Calculated properties

Within RPBE//rev-vdW-DF2, F on Mo₃Si(110), Si-terminated and precovered with 14.8 Si adatoms/nm² (1.35 nm² cell) (remark: the same calculation in rev-vdW-DF2 missed its lab check on clean surfaces; the surface itself rearranges; the layer rearranges into a higher form than its reference, and a lower one may exist; an adsorbed state may be short-lived; the layer has a lower arrangement that the search missed) is found to have an adsorption energy (negative if bound) of -4.78 eV and a change in adsorption energy from the clean surface (positive if weaker) of -0.08 eV.

an added lanthanum atom in densified amorphous SiO₂ (charge +3, mean over cells' lowest sites) was studied in r²SCAN (remark: this method missed its lab check; the glass is a bond-switching model), where its distance from La to its nearest atom equals 2.29 Å.

Within HSE06, Na_Al in aluminum nitride (AlN) (charge 0, spin 1, about Cs symmetry, nucleus: Al with 4 N at 1.87 to 1.89 Å, 1.89 Å from the atom with the most spin, mean of 2 alike) (remark: the isotropic part lacks core polarization) is found to have an isotropic ²⁷Al hyperfine coupling a of -13.9 MHz and an axial ²⁷Al hyperfine coupling b (A∥ = a + 2b) of 0.47 MHz.

Within HSE06 on r²SCAN geometries, an O atom (bonded to 2 In and 1 Ga; 3.56 Å from the defect) at an O vacancy with one H 2.9 Å away (charge -1; as H on metal; the missing O was bonded to 1 In and 2 Ga; the metals nearest to the vacant site are Ga at 1.4 Å, Ga at 1.6 Å, In at 2.2 Å, Ga at 2.8 Å and Ga at 3.5 Å) in amorphous In-Ga-Zn oxide (In:Ga:Zn = 2:3:1) (remark: such values missed their lab check; a learned potential made the glass; metals trap two of the electrons, and in HSE06 such forms are almost never as stable as charge +1) is found to have a quadrupole coupling C_Q of ¹⁷O of 5.59 MHz.

Within CCSD(T) with a fixed core hole on r²SCAN+rVV10 geometries, a C atom (bonded to 3 H and C; one of 3 alike) of gaseous tert-butanethiol (tBuSH) (isolated molecule) is found to have a core-level C 1s binding-energy shift (relative to C bonded to 4 H in gaseous CH4) of -0.22 eV.

The Ge_Si-v_Si complex in 3C-SiC [F4̄3m, no. 216] (in the lowest form on its migration path) was studied in r²SCAN (remark: a rival form or path lies close; not checked against measurements), where its isotropic principal value of the elastic dipole (positive if it expands the crystal) (charge -1, Fermi level at the valence band top) equals 7.7 eV.

Within LDA + Landauer transport, Co at the Σ7 (321)[-111] symmetric tilt grain boundary in fcc Cu (substituting for Cu, 4.18 solute atoms per nm²) (remark: the same calculation in r2SCAN missed its lab check on pure metals' clean boundaries; the solute hardly binds there; the solute's site lies off the boundary plane; the functionals differ widely on the added resistance; what a magnetic solute adds depends strongly on the functional; may not be converged) is found to have a specific resistance of one spin channel alone (spin up) of 0.476 fΩ m² and a specific resistance of one spin channel alone (spin down) of 1.74 fΩ m².

the product complex of the gas-phase ligand exchange Cu(dmap)2 + Al(CH3)2Cl → Cu(dmap)Cl + Al(dmap)(CH3)2 (doublet; dmap: 1-dimethylamino-2-propoxide) was studied in ωB97X-D3(BJ), where its Cu-O distance (bond that the reaction breaks) equals 1.93 Å, its Cu-O Mayer bond order (bond that the reaction breaks) equals 0.45, its Al-Cl distance (bond that the reaction breaks) equals 4.74 Å, its Al-Cl Mayer bond order (bond that the reaction breaks) equals 0.00, its Cu-Cl distance (bond that the reaction forms) equals 2.20 Å and its Cu-Cl Mayer bond order (bond that the reaction forms) equals 0.87.

The O atom (of those within 4 Å) whose 1s level changes most at interstitial H (charge -1) in amorphous In-Ga-Zn-O (In:Ga:Zn = 1:1:4) was studied in LAK on r²SCAN geometries (remark: such values missed their lab check; a learned potential made the glass; some sites include a lasting rearrangement of the glass; most sites probably have a lower form), where its size of the quadrupole coupling C_Q of ¹⁷O (mean over the 5 sites where it's bonded to 1 In and 3 Zn) equals 2.74 MHz.

30° Shockley partial dislocation with an Ti interstitial in Ge [Fd3̄m, no. 227] (Burgers vector 1/6⟨112⟩, line along ⟨110⟩, glide plane (111), core structure: glide set, with its core atoms paired along the line, one defect per 16.1 Å of line) was studied in HSE06 on r²SCAN geometries (remark: not checked against measurements; an electronic state is unsure), where its most stable charge state (at the core, Fermi level at mid-gap) equals 0.00 e, its most stable charge state (in the bulk, Fermi level at mid-gap) equals 1 e, its transition level above the bulk valence band (+2/+1, at the core) equals 0.19 eV, its transition level above the bulk valence band (+1/0, at the core) equals 0.37 eV and its transition level above the bulk valence band (+2/+1, in the bulk) equals 0.18 eV.

Within rev-vdW-DF2, the elementary step RuCl₄* + AlCl₂* → AlCl₃* + RuCl₃* on Al/Ru-terminated RuAl(110) (remark: close to its periodic image, so may depend on the cell's size; the saddle is only one stage's, and another may be higher; DFT didn't follow the whole path) is found to have a Ru-Cl distance in the transition state (breaking bond) of 3.31 Å, a Cl-Al distance in the transition state (forming bond) of 2.23 Å, a magnitude of the transition state's imaginary frequency (rigid slab) of 69 cm-1, a net Bader charge on the adsorbate in the transition state of -1.40 e and a zero-point correction to the forward barrier of -0.03 eV.

Within harmonic transition-state theory on RPBE//rev-vdW-DF2, the reaction Ni(EtCp)* + H* → Ni* + EtCpH* on Al-terminated NiAl(100) (EtCpH: 1-ethylcyclopentadiene) (remark: the saddle is only one stage's, and another may be higher; DFT didn't follow the whole path; the saddle is mainly another motion than the bond's breaking) is found to have a log10 of the forward rate constant in s⁻¹ (200 °C, per site at unit coverages) of -11.7, a log10 of the forward rate constant in s⁻¹ (300 °C, per site at unit coverages) of -7.7, a log10 of the forward rate constant in s⁻¹ (400 °C, per site at unit coverages) of -5.0 and a log10 of the backward rate constant in s⁻¹ (300 °C, per site at unit coverages) of -2.0.

gaseous InCl(NH2)2 (name: diamidochloroindium) was studied in binary-encounter-Bethe (BEB) theory on G0W0 levels//ωB97X-D3(BJ) (remark: not checked against measurements), where its total electron-impact ionization cross section at 70 eV equals 13.3 Å², its total electron-impact ionization cross section at 100 eV equals 13.0 Å², its total electron-impact ionization cross section at 200 eV equals 10.6 Å², its total electron-impact ionization cross section at 500 eV equals 6.40 Å² and its total electron-impact ionization cross section at 1000 eV equals 3.94 Å².

Within LAK on r²SCAN geometries, Pb-substituted Si₃Ge (P-4m2, 1.04% of Si atoms replaced, dopant density 3.8×10²⁰ cm⁻³) (ordered alloy, periodic array of neutral dopants, site beside 2 Si and 2 Ge, at the undoped r2SCAN lattice, site symmetry mm2, no spin-orbit coupling) (remark: not checked against measurements; another form is close in energy, and other methods may prefer it) is found to have a dopant scattering potential for electrons (rms matrix element times cell volume, between states 0.57 Å⁻¹ apart and 0.21 eV from the band edge) of 39 eV Å³.

Within r²SCAN, the recoil ejection of Cl from the surface of initially bare Mo(110), then modified (added Cl: 7.2 per nm²) (kick along the outward normal to the Cl atom, which has 3 Cl-Mo bonds to the surface and is outermost, 0.84 nm² cell at 0 K) (remark: this method missed its lab check on differences between elements' cohesive energies) is found to have a frozen-atom removal energy (to take neutral Cl far away with every atom frozen) of 4.16 eV.

Within RPBE on r²SCAN geometries, interstitial Hf in amorphous W₂N (relaxed from the largest voids, mean over sites) (remark: the same calculation in r2SCAN missed its lab check; a learned potential made the glass; an estimate, as the glass settled further at some sites; single hops understate the barrier to diffusion) is found to have a solution energy at the easiest hop's saddle (against bulk Hf) of 0.84 eV.